DFT results

HfZrTi₂Ge₄Si₄ (C222), uniaxial strain ε = +0.75% along [010] / DFT-r2SCAN / DOS near EF (about ±0.4 eV): 0.336 states/eV per atom / strain energy: 0.763 meV/atom / uniaxial tensile stress (negative in compression): 2.425 GPa
ordered In₀.₅Al₁.₅O₃ (R3) / DFT-r2SCAN / wavenumber of the lowest-lying optical phonon at the Brillouin zone centre (negative if imaginary): 182.5 cm⁻¹
Hg4SeTe3 (P-43m), -3.6% uniaxial strain along [111] / PBE0 (remark: doubtful: the step to a band edge, which was taken from another method's bands, may not hold here) / computed band gap: 0.83 eV
Zn₃In₂Si₃N₈ (Pm), uniaxial strain ε = -1.5% along [100] / DFT-PBEsol / V/N: 11.5 A^3/atom